DFT results

According to DFT (r2SCAN), H interstitial close to the Si(001)/HfO$_2$ interface (0.7 Å into the amorphous HfO2 from interface 1, the upper (001) face of Si against HfO2, bonded to 1 O at charge +1, bonded to 1 Hf + 1 Si at charge -1) (remark: one site in one model; one charge is only metastable; its rebonding leaves an atom further out short of a bond; the same calculation in HSE06 missed its lab check) has a 0/-1 trap level above the silicon valence band edge of -0.11 eV.
At the LAK on r2SCAN geometries level, a Ga atom (bonded to 4 O; 3.92 Å from the defect) at an O vacancy (charge 0; the missing O was bonded to 1 In, 1 Ga and 2 Zn; nearest metals In at 1.5 Å, Zn at 1.8 Å, Ga at 2.0 Å, Zn at 2.5 Å and Ga at 3.6 Å) in amorphous In-Ga-Zn-O (In:Ga:Zn = 1:3:2) (remark: such values missed their lab check; a learned potential made the glass) shows a nuclear quadrupole coupling constant C_Q of ⁷¹Ga of 18.6 MHz.